First-principles data

At the ωB97X-D3(BJ) level, the product complex of the gas-phase protolysis Ru(MeCp)2 + N2H4 → Ru(NH2NH)(MeCp) + MeCpH (singlet; MeCpH: 1-methylcyclopentadiene) shows a scissile Ru–C bond distance of 2.13 Å, a Ru–C Mayer BO (bond cleaved in the reaction) of 1.44, a scissile H–N bond distance of 2.80 Å, a H–N Mayer BO (bond cleaved in the reaction) of 0.00, a distance between the Ru and N atoms that become bonded in the reaction of 2.04 Å and a Mayer bond order of the new Ru–N bond made by the reaction of 1.30. According to ωB97X-D3(BJ), the transition state of the gas-phase silylation Ru(C2H5)Cp(CO)2 + SiH2Cl2 → Ru(SiHCl2)Cp(CO)2 + C2H6 (singlet path) has a breaking Ru–C bond length of 2.18 Å, a Mayer bond order of the breaking Ru–C bond of 0.85, a breaking H–Si bond length of 1.79 Å, a Mayer bond order of the breaking H–Si bond of 0.32, a r_Ru–Si (forming bond) of 2.35 Å and a Mayer bond order of the forming Ru-Si bond of 0.78.